DFT results

| compound | method | remark | result |
|---|---|---|---|
| cubic MgPd(110) on tetragonal BiOF(001) | r²SCAN+rVV10 with HSE06 band edges | this method failed a lab check: a barrier's change between two metals on one substrate | electron barrier height 0.206 eV; hole barrier height 4.00 eV |
| P4/mmm CoPt(001) on P42/mnm MnF2(100) | r²SCAN+rVV10 | - | d_min (film–substrate) 1.99 angstrom; interfacial dipole energy -0.896 eV |
| trigonal SrZn2P2(10-11)/tetragonal CuInS2(101) | r²SCAN+rVV10 with HSE06 band edges | - | valence band offset (SrZn2P2 relative to CuInS2) 0.935 eV; conduction band offset (SrZn2P2 relative to CuInS2) 1.19 eV |
| hexagonal YCuO2(10-10)/orthorhombic SrH2(100) | r²SCAN+rVV10 with HSE06 band edges | - | valence band offset (YCuO2 relative to SrH2) 0.0500 eV; conduction band offset (YCuO2 relative to SrH2) -0.232 eV |
| hexagonal Re(0001)/InSe(0001) (P63/mmc) | r²SCAN+rVV10 | this method failed a lab check: work of separation | work of separation (WoS) 0.941 J m-2 |
| I-42m Ag2ZnSnS4(001) on F-43m GaP(100) | r²SCAN+rVV10 | - | work of separation (WoS) 1.39 J m-2; d_min (film–substrate) 2.39 angstrom; interfacial dipole energy -0.831 eV |
| tetragonal CsAuCl3(001)/cubic Ar(100) | r²SCAN+rVV10 with HSE06 band edges | - | valence band offset (CsAuCl3 relative to Ar) 5.82 eV; conduction band offset (CsAuCl3 relative to Ar) -3.76 eV |
| trigonal Sc2C(01-11) on orthorhombic ZnCl2(010) | r²SCAN+rVV10 with HSE06 band edges | this method failed a lab check: a barrier's change between two metals on one substrate | electron barrier height 1.09 eV; hole barrier height 4.48 eV |
| hexagonal Zr(10-11)/cubic V(110) | r²SCAN+rVV10 | - | work of separation (WoS) 4.04 J m-2; d_min (film–substrate) 2.57 angstrom; contact potential difference (CPD) -1.08 eV |
| P4/nmm AgLaOS(001) on P4mm BaTiO3(100), fit 2 | r²SCAN+rVV10 with HSE06 band edges | - | valence band offset (AgLaOS relative to BaTiO3) 1.36 eV; conduction band offset (AgLaOS relative to BaTiO3) 0.471 eV |
| TiO2(110) (P42/mnm)/orthorhombic Zn2SnO4(001) [spinel (100)] | r²SCAN+rVV10 with HSE06 band edges | - | valence band offset (TiO2 relative to Zn2SnO4) 0.399 eV; conduction band offset (TiO2 relative to Zn2SnO4) 0.958 eV |
| hexagonal K3As(0001)/tetragonal CuGaSe2(103), lattice match 2 | r²SCAN+rVV10 | - | work of separation (WoS) 0.952 J m-2; d_min (film–substrate) 2.21 angstrom; interfacial dipole energy -2.64 eV |
| cubic Au(111) on tetragonal Sr4As2O(101), lattice match 2 | r²SCAN+rVV10 with HSE06 band edges | this method failed a lab check: a barrier's change between two metals on one substrate | electron barrier height 1.13 eV; hole barrier height 0.614 eV |
| interface of In0.3125Ga0.6875As0.1875P0.8125 with GaAs grown on GaAs(001) | HSE06 + SOC | - | conduction band offset (GaAs relative to In0.3125Ga0.6875As0.1875P0.8125) -0.172 eV; valence band offset (In0.3125Ga0.6875As0.1875P0.8125 relative to GaAs) -0.314 eV; calculated bandgap of In0.3125Ga0.6875As0.1875P0.8125 1.79 eV; calculated bandgap of GaAs 1.30 eV |
| orthorhombic NiB(110)/cubic BaO(100) | r²SCAN+rVV10 | - | d_min (film–substrate) 1.98 angstrom; interfacial dipole energy 2.83 eV |
| Pd(001) on WO3(−101) | r²SCAN+rVV10 | - | interfacial distance 1.71 angstrom |
| Er3Si5/AlAs(110) metal-semiconductor junction | r²SCAN | - | interfacial energy per unit area (γ_int) 0.359 J m-2 |
| orthorhombic NiSb2(110)/orthorhombic CaZrO3(010), lattice match 2 | r²SCAN+rVV10 | - | d_min (film–substrate) 1.98 angstrom; interfacial dipole energy 1.26 eV |
| cubic Rh(100) on tetragonal Cu2CdGeTe4(001) | r²SCAN+rVV10 with HSE06 band edges | this method failed a lab check: a barrier's change between two metals on one substrate | electron barrier height 0.373 eV; hole barrier height 0.152 eV |
| In0.125Al0.5Ga0.375As/Al0.25Ga0.75As0.375P0.625 on GaAs(001) | HSE06 + SOC | - | conduction band offset (Al0.25Ga0.75As0.375P0.625 relative to In0.125Al0.5Ga0.375As) -0.162 eV; valence band offset (In0.125Al0.5Ga0.375As relative to Al0.25Ga0.75As0.375P0.625) 0.0845 eV; calculated bandgap of In0.125Al0.5Ga0.375As 1.85 eV; calculated bandgap of Al0.25Ga0.75As0.375P0.625 1.78 eV |
| hexagonal YCuO2(11-20)/cubic BaZrO3(100), lattice match 2 | r²SCAN+rVV10 | - | work of separation (WoS) 1.64 J m-2; d_min (film–substrate) 2.36 angstrom; interfacial dipole energy -0.157 eV |
| orthorhombic NiSi(001)/rhombohedral SbI3(01-12) | r²SCAN+rVV10 | this method failed a lab check: work of separation | work of separation (WoS) 0.862 J m-2 |
| Al3Sc(111) on BeAl2O4(100) | r²SCAN+rVV10 | - | interfacial distance 1.86 angstrom |
| triclinic Bi4O7(010)/trigonal MgBr2(0001) | r²SCAN+rVV10 | - | work of separation (WoS) 0.164 J m-2; d_min (film–substrate) 3.69 angstrom; interfacial dipole energy 0.0928 eV |
| Co(0001) on Pb-terminated PbTiO3(100) | r²SCAN+rVV10 | - | interfacial distance 2.30 angstrom |
| TiSi2(001) (Fddd)/hexagonal Ba4Ta2O9(0001) | r²SCAN+rVV10 | - | d_min (film–substrate) 3.38 angstrom; interfacial dipole energy 0.476 eV |
| ScOBr/MgPSe3 bilayer | r²SCAN+rVV10 with HSE06 band edges | - | conduction band offset (ScOBr relative to MgPSe3) 0.249 eV |
| PdCoO2/GaAs(110) metal-semiconductor junction | r²SCAN | - | interfacial energy per unit area (γ_int) -1.36 J m-2 |
| cubic LaTe(100)/hexagonal BaAgP(10-10) | r²SCAN+rVV10 | this method failed a lab check: work of separation | work of separation (WoS) 0.825 J m-2 |
| cubic CdF2(111)/cubic Si(111), lattice match 3 | r²SCAN+rVV10 | - | d_min (film–substrate) 1.68 angstrom |
| hexagonal YCo5(0001)/cubic AcH2(111) | r²SCAN+rVV10 | - | work of separation (WoS) 2.49 J m-2; d_min (film–substrate) 1.68 angstrom; contact potential difference (CPD) 2.30 eV |
| interface of Ge with AlGaAs (Al fraction 0.625) grown on Ge(110) | HSE06 + SOC | - | valence band offset (Ge relative to Al0.625Ga0.375As) 0.996 eV; calculated bandgap of Ge 0.716 eV; calculated bandgap of Al0.625Ga0.375As 1.95 eV |